## pristine Ir(111) slab, band of the wag of NH2 bonded to two Ir (the lower in wavenumber of 2 such; one mode per cell) at the reacting site after the step N2H4 → NH2* + NH2* (N2H4 dissociates at its N-N bond), 1.0 nm² per periodic cell
DFT-PBEsol results
remark: such values missed their lab check in r2SCAN+rVV10; the product may have lower forms
harmonic wavenumber: 789 cm-1

## the reaction Ru(CH2CHCHCH2)(PhEt)* → Ru(CH2CHCHCH2)* + PhEt* on Ru(10-15) precovered with 5.9 NH per nm², 1.69 nm² cell, PhEt: ethylbenzene
rev-vdW-DF2 results
remark: this method missed its lab check on clean surfaces' barriers; the barrier may be far too high, as the path may not begin at the reactant's lowest pose; the layer rearranges into a higher form than its reference, and a lower one may exist; the search may have missed a lower arrangement of the layer
energy of the transition state relative to the gas-phase reactant: -1.92 eV

## *CHCHCHCHCHC → *CHCCHCHCHC + *H on the Al/Ru-terminated RuAl(110) facet
rev-vdW-DF2 results
remark: not checked against measurements
reaction energy (each species adsorbed separately): -0.54 eV

## α-quartz SiO2 (P3221), C on Si's site next to S on O's site, charge +1, spin 1/2, about C1 symmetry, nucleus: O with 2 Si at 1.61 Å, 3.15 Å from the atom with the most spin
DFT-HSE06 results
principal ¹⁷O hyperfine value (smallest in size): -1.94 MHz
principal ¹⁷O hyperfine value (middle in size): -1.95 MHz
principal ¹⁷O hyperfine value (largest in size): -5.83 MHz
core-polarization part of the isotropic ¹⁷O hyperfine coupling: 0.80 MHz